Computed values

Crystal; Space group; System; Method; Result
Ti2SrBa3O8; Amm2, orthorhombic; -; r2SCAN; "volumetric mass density 5.747 g/cc; average nearest-neighbor distance ⟨dNN⟩ 2.181 angstrom; a 5.631 angstrom; lattice parameter b 5.631 angstrom; c 13.18 angstrom; average nearest-neighbor distance at the 6-coordinate Ti site 1.988 angstrom"
Fe3Mn; Pmm2, orthorhombic; -; PBEsol; "a 2.438 angstrom; lattice parameter b 3.857 angstrom; c 4.217 angstrom; volumetric mass density 9.315 g/cc; average nearest-neighbor distance ⟨dNN⟩ 2.385 angstrom; minimum first-shell coordination distance d_min of Mn 2.386 angstrom"
BaAl4; I4/mmm; +3% biaxial strain in the (001) plane; r2SCAN; cell volume per atom 24.5 Å^3/atom
Cd8SSe7; Pm, monoclinic; strained +1.5% in shear between [100] and [010]; PBE; hole eff. mass (directional harmonic avg.) 0.216 mₑ